Computed values

crystal & symmetry & case & method & result \\
\hline
ZB indium phosphide & - & Ti on the In site, charge state +1 & DFT-r2SCAN & isotropic on-site force constant of Ti 12.4 eV/Å² \\
wurtzite ZnO & P63mc & Ti on Zn's site, charge +2 & DFT-r2SCAN & smallest eigenvalue of the on-site force-constant matrix of Ti 30.4 eV/Å²; on-site force constant of Ti along the intermediate principal axis 32.7 eV/Å²; on-site force constant of Ti along the stiffest direction 32.7 eV/Å² \\